Calculated properties

| formula | system | functional | remark | result |
|---|---|---|---|---|
| gaseous SeO2Br2 | name: dibromodioxoselenium | binary-encounter-Bethe (BEB) theory on Hartree-Fock orbitals with an ωB97M-V threshold | this method missed its lab check | peak value of the total electron ionisation cross-section Q_ion 12.1 Å² |
| gaseous SnHMe3 | name: hydridotrimethyltin | binary-encounter-Bethe (BEB) theory on Hartree-Fock orbitals with an ωB97M-V threshold | this method missed its lab check | peak value of the total electron ionisation cross-section Q_ion 13.6 Å² |
| gaseous SiCl3(dmae) | name: trichloro(2-dimethylaminoethoxy)silane | binary-encounter-Bethe (BEB) theory on G0W0 levels//ωB97X-D3(BJ) | this method missed its lab check | peak value of the total electron ionisation cross-section Q_ion 28.1 Å² |
| gaseous Sc(allyl)3 | name: tris(allyl)scandium | binary-encounter-Bethe (BEB) theory on G0W0 levels//ωB97X-D3(BJ) | not checked against measurements | peak value of the total electron ionisation cross-section Q_ion 29.5 Å²; incident electron energy at maximum ionization cross section 70 eV |
| gaseous GeEt2Cl2 | name: dichlorodiethylgermane | binary-encounter-Bethe (BEB) theory on G0W0 levels//ωB97X-D3(BJ) | this method missed its lab check | peak value of the total electron ionisation cross-section Q_ion 22.2 Å² |
| gaseous Ru(CO)2(tBu-dad) | name: dicarbonyl(1,4-di-tert-butyl-1,4-diazabutadiene)ruthenium | binary-encounter-Bethe (BEB) theory on Hartree-Fock orbitals with an ωB97M-V threshold | not checked against measurements; a ground state's spin is unsure | peak value of the total electron ionisation cross-section Q_ion 38.5 Å²; incident electron energy at maximum ionization cross section 80 eV |
| gaseous GaCl2(NC4H8) | name: dichloro(pyrrolidino)gallium | binary-encounter-Bethe (BEB) theory on Hartree-Fock orbitals with an ωB97M-V threshold | this method missed its lab check | peak value of the total electron ionisation cross-section Q_ion 20.1 Å² |
| gaseous ScCl2(NEtMe) | name: dichloro(ethylmethylamido)scandium | binary-encounter-Bethe (BEB) theory on G0W0 levels//ωB97X-D3(BJ) | not checked against measurements | peak value of the total electron ionisation cross-section Q_ion 21.8 Å²; incident electron energy at maximum ionization cross section 72 eV |
| gaseous C2F5I | name: pentafluoroiodoethane | binary-encounter-Bethe (BEB) theory on Hartree-Fock orbitals with an ωB97M-V threshold | this method missed its lab check | peak value of the total electron ionisation cross-section Q_ion 11.5 Å² |
| gaseous SeCl(OtBu) | name: (tert-butoxo)chloroselenium | binary-encounter-Bethe (BEB) theory on G0W0 levels//ωB97X-D3(BJ) | this method missed its lab check | peak value of the total electron ionisation cross-section Q_ion 20.8 Å² |